Calculations on a Te(O) center in baddeleyite (O2Zr) (at the O site with 3 Zr neighbors (average distance 2.09 Å), spin moment 0 μB in the +8 charge state and 1 μB in the +7 charge state) with DFT-r2SCAN (remark: it has rearranged away from the named sites; one charge is never the lowest (negative U); an unsure charge correction) yield a mass-weighted displacement ΔQ between the charge states (+8/+7) of 7.03 amu^½ Å and a largest displacement of an atom between the charge states (+8/+7) of 0.82 Å.
With DFT-r2SCAN, we obtain for the 11 O atoms (those within 4 Å of the defect) at interstitial H (charge -1; as H on metal; nearest metals Zn at 1.7 Å, Ga at 1.7 Å, Zn at 2.3 Å, Zn at 2.7 Å and Ga at 3.1 Å) in amorphous mixed oxide of indium, gallium and zinc in the atomic proportions 4:1:1 (remark: not checked against measurements; a learned potential made the glass; usually not the lowest form at this charge; without the cell's charged background, about 0.2 eV higher per unit of positive charge) a mean initial-state O 1s binding-energy shift (relative to the same atoms without the defect) of -0.09 eV.
Calculations on an unsaturated bond on a Ga atom bonded to three N atoms, close to the interface of SiO2 on the polar faces of Al0.25Ga0.75N (0.6 Å into the Al0.25Ga0.75N from interface 1, the metal face, (0001), of Al0.25Ga0.75N against SiO2, total charge 0, reaction: Ga• + HF → Ga-F + H) with DFT-HSE06 (remark: one path at one site in one model; the released atom ends up bonded, not free; an end point may not be fully relaxed; the start is hardly a minimum; more than one step, with one saddle converged; not checked against measurements) yield a forward barrier of 0.00 eV.
Calculations on the reaction O-H* + MoO2Cl2 → O-MoO2Cl* + HCl at a full inhibitor layer of ethanol (bound by EtOH + OH* → C2H5O* + H2O; 5.9 per nm²) on amorphous HfO2 with 6.7 OH/nm² (lateral cell area: 1.19 nm²) with rev-vdW-DF2//r2SCAN+rVV10 (remark: not checked against measurements; a surface atom is drawn up, over an unknown barrier; from a constrained structure, not a true saddle; one patch of a glass that a learned potential made; the true top may be higher) yield a transition-state energy (relative to the separated reactants) of 0.63 eV, an activation barrier (from the adsorbed state) of 1.10 eV and a shift of the transition-state energy by the inhibitor (inhibited less uninhibited surface, each at its best site) of 1.43 eV.
With TASK, we obtain for complex of one oxygen vacancy and 2 hydrogen atoms near the a-Al2O3/a-InGa3Zn2O8 interface (at a depth of 0.3 Å in amorphous InGa3Zn2O8 from interface 1) (remark: one site in one model; one charge is only metastable; the same calculation in HSE06 missed its lab check) a transition level above valence band of amorphous InGa3Zn2O8 (+2/+1) of 4.36 eV.
Calculations on an adlayer of CuCp on Cu(111) (simulation cell of 0.9 nm² in the surface plane) with rev-vdW-DF2 yield a work function (1.1 per nm²) of 4.72 eV, a mean Bader charge per adsorbate (1.1 per nm²) of 0.01 e, a work function (3.3 per nm²) of 4.31 eV, a mean Bader charge per adsorbate (3.3 per nm²) of -0.14 e, a work function (4.4 per nm²) of 4.53 eV and a mean Bader charge per adsorbate (4.4 per nm²) of -0.14 e.
With r2SCAN on an unrelaxed geometry taken from a crystal, we obtain for gaseous Cu(tfac)2 (from the crystal with space group P-1, 1 formula unit per primitive cell) an energy of the S = 3/2 state relative to the S = 1/2 state of 275 kJ/mol.
Calculations on ruthenium thermal ALD on Ru(10-15), metal precursor Ru(C5H5)2, co-reactant O2 (doses: 10 Pa for 2 s then 100 Pa for 10 s, with 5 s purges) with a mean-field microkinetic model on RPBE//rev-vdW-DF2 (worse than guessing on published processes) (remark: this model missed its lab check; every site acts as a step edge in the model; the precursor already loosens a ligand as it lands; the model has no sink for the precursor's carbon, so any that stays limits growth; saturation is unsure, as dense layers rebuild the surface; etching; that may be false, as this functional puts deposition too far uphill; the outcome rests on a by-product's vapour pressure, which is very unsure; etching may be this functional's error) yield a net Ru growth per cycle (400 °C) of -22000 atoms/nm².
With rev-vdW-DF2, we obtain for the reaction step Ta(NH3)F3(ad) → Ta(NH2)(HF)F2(ad) over ε-TaN(10-11) with nitrogen termination (remark: this method puts whole depositions too far uphill) a reaction energy (each species adsorbed separately) of 1.17 eV.
Calculations on gaseous V(NiPr2)4 with ωB97M-V//PBE0-D3(BJ) yield a ground-state spin multiplicity of 2.
Calculations on the polar dissociation of an isolated IrH(CO)3 molecule to Ir(CO)3⁺ and H⁻ by electron impact with r2SCAN-D4//ωB97X-D3(BJ) (remark: not checked against measurements) yield a thermochemical threshold energy at 0 K of 10.52 eV.
Calculations on the recoil ejection of Br from the surface of bare p(2×2) buckled-dimer (100) surface of silicon modified by adding 6.8 bromine atoms per square nanometer (Br knocked outward at 0° to the surface normal, no atom higher, 1 Br-Si bond to the substrate, 1.18 nm² supercell at 0 K) with r2SCAN molecular dynamics (remark: this method missed its lab check on differences between elements' cohesive energies; from the kinematics of one elastic head-on hit from behind, so not a sputtering threshold) yield a minimum He ion energy to give the threshold recoil of 26.2 eV, a minimum Ne ion energy to give the threshold recoil of 7.40 eV, a minimum Ar ion energy to give the threshold recoil of 5.36 eV, a minimum Kr ion energy to give the threshold recoil of 4.77 eV, a minimum Xe ion energy to give the threshold recoil of 5.07 eV and a minimum electron energy to give the threshold recoil of 151 keV.
Calculations on an N vacancy (charge +1; 5.8 Å into the amorphous Si3N4 from the interface; nearest its centre are Si at 1.6 Å, Si at 1.6 Å and N at 2.5 Å) in a stack of SiO2 on Si3N4 with PBEsol on HSE06 geometries (remark: atoms' shifts narrowly missed their lab check; one small model of the interface; atoms move off their sites) yield an initial-state Si 2p binding-energy shift caused by the defect (one atom 1.6 Å from the defect's centre, the lower in value of 2 sorts there) of 0.24 eV, an initial-state Si 2p binding-energy shift caused by the defect (one atom 1.6 Å from the defect's centre, the higher in value of 2 sorts there) of 0.68 eV, an initial-state N 1s binding-energy shift caused by the defect (one atom 2.5 Å from the defect's centre) of 0.95 eV, an initial-state N 1s binding-energy shift caused by the defect (one atom 2.6 Å from the defect's centre, the lower in value of 2 sorts there) of 0.36 eV, an initial-state N 1s binding-energy shift caused by the defect (one atom 2.6 Å from the defect's centre, the higher in value of 2 sorts there) of 0.72 eV and an initial-state N 1s binding-energy shift caused by the defect (one atom 2.9 Å from the defect's centre) of 0.22 eV.
Calculations on a Si atom (bonded to 3 H and N, and to 3 Mo of the surface) of intact adsorbed SiH3(NiPr2) on clean Mo(110) surface (0.89 nm⁻² coverage) with r2SCAN ΔSCF on r2SCAN+rVV10 geometries (remark: its lab check passed, but had no case like this; at best metastable, as a reacted form is lower) yield a core-level Si 2p3/2 binding energy (from the Fermi level, calibrated to one measured line) of 100.38 eV.
Calculations on the elementary step MoF6(ads) + Si(ads) → MoF5(ads) + SiF(ads) on the Si-terminated (110) surface of Mo3Si with rev-vdW-DF2 (remark: this method puts whole depositions too far uphill) yield a reaction energy (each species adsorbed separately) of -1.22 eV.
Calculations on an O atom (bonded to 3 In and 1 Zn; 3.41 Å from the defect) at an O vacancy holding one H (charge -1; as H on metal; the missing O was bonded to 2 In and 1 Zn; nearest metals In at 1.6 Å, In at 1.8 Å, Zn at 2.3 Å, In at 3.2 Å and In at 3.3 Å) in a-In-Zn-O (cation ratio In:Zn = 1:1) with LAK on r2SCAN geometries (remark: such values missed their lab check; a learned potential made the glass; the structure isn't a minimum in HSE06; it may ionize in a larger cell; metals trap two of the electrons, and in HSE06 such forms are almost never as stable as charge +1; the sign means little, as η is near 1) yield a quadrupole coupling C_Q of ¹⁷O of -1.07 MHz.